Compound; Space group; Case; lab value; Functional; Remark; Result
Ba2Pt4GeSb3; P-4m2; -; -; GGA-PBEsol; doubtful; density of states within about 0.2 eV of the Fermi level 0.556 states/eV per atom
Pt5InGe; P4/mmm; biaxial ε_∥ = -1.5%, (001) plane; -; r2SCAN meta-GGA; -; volume 16.1 Å³/atom
V4Mn3Ru; Pmmm; -; -; DFT-LDA; doubtful: it includes the strain energy of another functional's geometry; energy of formation -0.28 eV/atom
CrSO4; C2/c; -; -; WC; -; net moment 0.67 μB/atom
SrCaIrGaO6; Cm; uniaxially strained by -1% along [001]; -; r2SCAN meta-GGA; doubtful: two programs disagree under PBEsol; "density of states within about 0.2 eV of the Fermi level 0.357 states/eV per atom; spin polarisation near the Fermi level -98.56 %"
ordered Ga0.2Al0.8P0.2As0.8; Imm2; -; -; MACE-MPA-0 (machine-learned potential); -; energy of formation -0.48 eV/atom
Xe; Im-3m; +1.2% [001]/[110] shear strain; -; DFT-LDA; -; "energy relative to the unstrained cell 0.135 meV/atom; shear stress 0.074 GPa"
C6H10Br2N2Pt; P2_1/c; at 4 GPa; -; HSE06+D3; -; calculated band gap 3.56 eV
LaFBr2; P6_3/mmc; -; -; SevenNet-l3i5+D3(BJ) (machine-learned potential); -; energy of formation -2.96 eV/atom
PbZnS2O8; P-3; -; -; HSE06 hybrid DFT; -; volume 13.0 Å³/atom
K3SeF; Pm-3m; -; -; PBEsol+D3(BJ); -; calculated smallest direct gap 2.547 eV
calcium titanate-type MgAl2O4; -; -; -; DD-r2SCANH; -; calculated band gap 8.91 eV
Y3BiO6; R-3; -; -; M06-SX; -; calculated band gap 4.07 eV
C12H11Cl3CoN6; P-1; at 3 GPa; -; DFT-LDA; -; net moment 0.09 μB/atom
CaMn2Sn2; Fmmm; on the lattice of CaAg2Sn2; -; r2SCAN meta-GGA; -; net moment 1.57 μB/atom
CdI2-type YbI2; P-3m1; -; -; rVV10; -; volume 39.5 Å³/atom
IrB2; Pmmn; at 20 GPa; -; GGA-PBEsol; -; "reflectance at 589 nm 56.32 %; refractive index at 589 nm 2.258; extinction coefficient at 589 nm 3.172; refractive index at 193 nm 2.346; extinction coefficient at 193 nm 1.744"
CdAl8; I4/mmm; -; -; r2SCAN meta-GGA; -; "density 3.634 g/cm³; mean distance to the nearest neighbour 2.805 Å; lattice constant a 8.629 Å; lattice constant c 4.029 Å; mean distance from the Cd site to its 12 nearest neighbours 2.906 Å"
V2MoSi2; P4/mbm; -; -; GGA-PBEsol; -; density of states within about 0.2 eV of the Fermi level 0.872 states/eV per atom
NaAlSiO4; I-4; I-4 order with 100% unlike pairs; NaAlSiO4 (nephelite, P63): density 2.619 g/cm³ (294 K); HSE06 hybrid DFT; -; "lattice constant a 5.005 Å; lattice constant c 7.521 Å; density 2.504 g/cm³; mean distance to the nearest neighbour 1.753 Å"
ZrCo2Al; Fm-3m; -; -; GGA-PBEsol; -; "density of states within about 0.4 eV of the Fermi level 0.593 states/eV per atom; spin polarisation near the Fermi level 31.69 %; largest spin moment on one atom 0.567 μB"
Ag2In2GaSn3; C222; biaxial ε_∥ = +1%, (100) plane; -; HSE06 hybrid DFT; doubtful: it relaxed to a cell whose proportions differ from the given one's by over 8%; volume 23.7 Å³/atom
C2Cl4N3P; Cmcm; at 0.5 GPa; -; HSE06+D3; doubtful; mean electron mass 3.85 m_e
inverse Heusler Fe2CoGe; -; biaxial ε_∥ = +2%, (110) plane; -; WC; -; calculated band gap 0.00 eV